Calculated properties

[BEEF-vdW] RbLiZnF6 (P312), +1.5% uniaxial strain along [0001] (remark: doubtful: the average over energy may be far from the value at the Fermi level itself, and can even change the other way): density of states within about 0.2 eV of the Fermi energy = 1.683 states/eV per atom
[HSE06] AuAgCl6 (R-3), -1.5% biaxial strain in the (0001) plane: theoretical min. direct gap = 1.586 eV
[WC] NiAs-type ScTe (remark: doubtful): average vF = 2.855 10⁵ m/s
[WC] ordered In0.2Ga0.6Al0.2As0.4Sb0.6 (Cm) (remark: doubtful: the gap is so narrow that the bands may be crossed or inverted): theoretical electronic band gap = 0.05 eV
[PBEsol] CrNi2PtN (P4/mmm): density of states within about 0.4 eV of the Fermi energy = 1.091 states/eV per atom, spin polarization near the Fermi level = 26.39 %, highest Gamma-point phonon wavenumber of the calculated cell = 740.7 cm⁻¹, largest on-site spin moment = 1.496 μ_B
[r2SCAN] BaSrBiSbO6 (R3): theoretical electronic band gap = 2.55 eV
[PBEsol] ordered ScIn0.5Ga0.5O3 (P-3m1): theoretical electronic band gap = 2.19 eV
[PET-MAD-S 1.6 (machine-learned potential)] CaCdGa3 (F222): volume = 20.9 Å³/atom
[PBEsol] VPt5 (Cmmm): density of states within about 0.2 eV of the Fermi energy = 1.133 states/eV per atom, spin polarization near the Fermi level = 19.63 %, Hill-averaged shear modulus GH = 107.3 GPa, isotropic Young's modulus in the Voigt–Reuss–Hill (VRH) scheme = 285.6 GPa, largest on-site spin moment = 0.598 μ_B, Voigt-Reuss-Hill Poisson ratio ν_VRH = 0.330
[PBEsol+DMFT] L12 FePd3 (Pm-3m), at 2.5 GPa: highest long-lived on-site d-electron moment in the paramagnetic (PM) phase = 2.999 μ_B, highest instantaneous on-site magnetic moment of the d electrons = 3.106 μ_B
[r2SCAN] ordered LiBeAs0.25P0.75 (Imm2): wavenumber of the lowest-lying optical phonon at the Brillouin zone centre (negative if imaginary) = 98.34 cm⁻¹
[SevenNet-l3i5 (machine-learned potential)] RhCu (Amm2): bulk modulus K = 187 GPa
[PET-OMAD-S+D3(BJ) (machine-learned potential)] MgBi4O8 (P-1), -2% biaxial strain in the (001) plane (remark: without LO-TO splitting): highest-frequency Γ mode without LO–TO splitting = 570 cm⁻¹
[HSE06] ZnO (F-43m): theoretical electronic band gap = 2.38 eV [expt.: band gap = 3.27 eV (zinc blende)]
[r2SCAN] Cd2HgSe3 (Cc): minimum first-shell distance around Hg = 2.676 angstrom, maximum distance from Hg to its first-shell neighbors = 2.680 angstrom
[HSE06] Li3SbSe2Te2 (Cmm2): theoretical electronic band gap = 1.97 eV